PET-MAD-S 1.6+D3(BJ) (machine-learned potential) gives tetragonal Ga$_3$In$_2$As$_4$Sb [I$\bar{4}$m2] a bulk modulus B of 59 GPa. r2SCAN meta-GGA predicts that Ge-site Si (9-fold site) in monoclinic Au$_2$Sr$_2$Ge$_3$ [P2$_1$/m] (1 in 12) has a substitution energy of 0.2 eV. DFT (PBEsol) predicts that Ba-site Rb in cubic RuScBa$_2$O$_6$ [Fm$\bar{3}$m] (1 in 6) (remark: not the ground state) has a N(E) within ~0.4 eV of E$_F$ of 0.356 states/eV per atom, a spin polarisation of the electronic states near the Fermi level of 39.54 %, a net spin magnetization integrated over the cell of 7.097 μB and a largest local magnetic moment (spin contribution) of 1.336 μB. DFT-LDA gives a sheet of ScInS3 [Cmc21] (1 layer) a direction-averaged hole mass m$_h$ (harmonic mean) of 0.371 mₑ. PET-MAD-S 1.6 (machine-learned potential) gives KTlCdSnTe4 [I222] a volume per atom of 34 Å^3/atom. HSE06 hybrid DFT gives Cr substituting for Cu in Cu [Fm-3m] (1 in 27) a N(E) within ~0.4 eV of E$_F$ of 0.235 states/eV per atom, a net spin magnetization integrated over the cell of 4.028 μB and a largest local magnetic moment (spin contribution) of 3.782 μB. HISS predicts that the (10$\bar{1}$0) surface plane of trigonal AlAuNiHf [P$\bar{3}$m1] (7.3 Å film) (remark: doubtful: it includes the strain energy of another functional's geometry) has a specific surface energy of 2.3 J/m². DFT (PBEsol) predicts that the (100) surface of LaBiO2Te [I4mm] (4.0 Å film) has a specific surface energy of 0.6 J/m². DFT (PBEsol) predicts that a thin (101)-oriented layer of AlZnY$_4$ (about 10 Å thick) has a N(E) within ~0.2 eV of E$_F$ of 1.280 states/eV per atom. HISS gives Cd2Si2AsP3 [C2] a m$_e$* of 0.32 mₑ. r2SCAN meta-GGA gives cubic Sn$_2$Sc$_6$O [Fm$\bar{3}$m] a lattice constant a of 8.948 Å, a ρ of 4.851 g cm⁻³, an average nearest-neighbor distance of 2.430 Å and a shortest interatomic distance d$_{min}$ of 2.221 Å. DFT (PBEsol) gives trigonal K$_3$V$_5$O$_{14}$ (potassium pentavanadate) [P31m] a calculated largest energy gap near the Fermi level of 2.190 eV and a calculated HOMO-LUMO gap of 2.190 eV. mBEEF predicts that a neutral Pd-on-Ga antisite defect in cubic GaPdY$_2$ [Fm$\bar{3}$m] (32-atom cell) has a N(E) within ~0.4 eV of E$_F$ of 0.557 states/eV per atom. DFT (PBEsol) predicts that O-site C (3-fold site) in orthorhombic calcium zirconium trioxide (1 in 24) has a net spin magnetization integrated over the cell of 2 μB. r2SCAN meta-GGA gives rhombohedral In$_5$NP$_3$As [R3m] a calculated band gap of 0.0 eV. DD-PBE0 predicts that W substituting for Si in In2Si2O7 [C2/m] (1 in 6) (remark: doubtful: the result may have an error that comes from the set-up or the analysis) has a largest local magnetic moment (spin contribution) of 0.911 μB.